Formula & Space group & Theory & Remark & Mixing enthalpy with respect to Ama2 BeZnGe₂N₄ and Ama2 BeMgGe₂N₄ [meV per atom] \\
\hline
Be2MgZnGe4N8 & Pm & SCAN & doubtful: it includes the strain energy of another functional's geometry & 0.155 \\